Calculated properties

amorphous 3:1:2 indium-gallium-zinc oxide, O atom (bonded to 3 In and 1 Zn; 3.35 Å from the defect) (the higher in shift of 2 such) at interstitial H (charge -1; as a hydroxyl; nearest metals Zn at 2.4 Å, Zn at 2.4 Å, Zn at 2.5 Å, In at 2.8 Å and In at 2.9 Å) by DFT (r2SCAN) (remark: not checked against measurements; a learned potential made the glass; metals trap two of the electrons, and in HSE06 such forms are almost never as stable as charge +1; without the cell's charged background, about 0.2 eV higher per unit of positive charge; with the core hole its sign may differ) -> O 1s binding energy shift in the initial-state approximation, relative to the O mean in the pristine film -0.11 eV, initial-state chemical shift of the O 1s XPS binding energy from the same atom's defect-free value -0.04 eV
a free-standing (001) film of 6 cation layers cut from polar orthorhombic (Pca21) Hf0.5Zr0.5O2, polar axis c, Hf and Zr in alternate planes, 1×2 cell, with 2 × (OH⁻ added on the positive face and H⁺ added on the negative face), doped with 2 Gd for Hf and 1 O vacancy per 53 Å² cell, dopants in the outermost cation layer at the polarization's positive face by one-shot HSE06 on r2SCAN+rVV10 orbitals and geometries (remark: the same calculation in r2SCAN+rVV10 missed its lab check; includes a lasting rearrangement of the host; the doped film is only metastable with the dopants in the middle) -> ΔE_seg with respect to the film centre (negative favours segregation) -0.380 eV per Gd
titanium nitride (Fm3̄m, No. 225), Mo diffusing by the vacancy mechanism, Ti sublattice, paired with V_Ti, rich limits at the elemental references or the onset of spontaneous vacancy formation, other compounds not considered by DFT (r2SCAN) (remark: this method missed its lab check; diffusion in real samples may be far faster) -> Ti-rich activation energy for diffusion via equilibrium vacancies 6.31 eV, N-rich activation energy for diffusion via equilibrium vacancies 4.09 eV
gaseous IrO4⁻, triplet, anion of: iridium tetroxide by PBE0-D3(BJ)//ωB97X-D3(BJ) (remark: the singlet is spin-contaminated, so the true gap is probably about twice this) -> triplet-to-singlet electronic energy change 0.20 eV